First-principles data

With hybrid DFT (HSE06), we obtain for TaLa2NaS2O4 (P1) a calculated band gap of 3.84 eV.
With hybrid DFT (HSE06), we obtain for GeSiO4 (Cmmm) (biaxial ε∥ = -3%, (001) plane) a calculated band gap of 5.77 eV.
With hybrid DFT (HSE06), we obtain for Au3Mg (I4/mmm) a formation energy of -0.40 eV per atom.
Calculations on Ta2ZnO6 (Imm2) with DD-RSH-CAM yield a calculated band gap of 5.51 eV. Experimentally, Ta2ZnO6 (Pbcn) has a band gap of 4.36 eV.
Calculations on SnTiScN (P63mc) with DFT (PBEsol) (remark: without LO-TO splitting) yield a highest zone-center phonon of 538 cm⁻¹.
With DFT (r2SCAN), we obtain for AlIr2ZrCa (I-4m2) a density of states within about 0.2 eV of the Fermi level of 0.476 states/eV per atom, a Drude plasma energy (mean over directions) of 3.432 eV, a Drude plasma energy (in the basal plane) of 3.297 eV, a Drude plasma energy (along c) of 3.686 eV, a resistivity times mean free path, ρλ (mean over directions) of 19.14 10⁻¹⁶ Ω m² and a resistivity times mean free path, ρλ (in the basal plane) of 21.76 10⁻¹⁶ Ω m².
With PET-MAD-S 1.6 (machine-learned potential), we obtain for Ta2Ge (I4/mmm) (remark: without LO-TO splitting) a highest zone-center phonon of 184 cm⁻¹.
With N12, we obtain for FeLa3Ge (P4mm) a formation energy of -0.29 eV per atom.
With DFT (r2SCAN), we obtain for Al9NiTi2 (P-1) a transverse speed of sound in a polycrystal of 3.866 km/s and an elastic Debye temperature of 517.2 K.
With HSE12, we obtain for Al3NiRu2 (P4/mmm) (remark: without LO-TO splitting) a highest zone-center phonon of 386 cm⁻¹.
Calculations on PbFe2Sr3O9 (P-3m1) with vdW-DF2 yield a magnetic moment of 0.49 μB per atom.
With DFT (PBEsol), we obtain for Hf2ZnGa (Fm-3m) a density of states within about 0.2 eV of the Fermi level of 0.838 states/eV per atom, a mean Fermi velocity of 3.770 10⁵ m/s, a Drude plasma energy (mean over directions) of 5.062 eV and a resistivity times mean free path, ρλ (mean over directions) of 9.567 10⁻¹⁶ Ω m².
Calculations on MoN (P63/mmc) (+2.4% biaxial strain in the (10-10) plane, other dimensions held) with DFT (PBEsol) (remark: without LO-TO splitting) yield a highest zone-center phonon of 546 cm⁻¹.
Calculations on Al2W2S5O3 (P1) with BEEF-vdW yield a formation energy of -1.19 eV per atom.
Calculations on Pd3PtSr2 (R-3m) with DFT (r2SCAN) yield a lowest optical phonon at the zone centre (negative if imaginary) of 78.51 cm⁻¹.
Calculations on Al3GaAs4 (P3m1) with DFT (PBEsol) yield a volume of 22.8 Å³ per atom.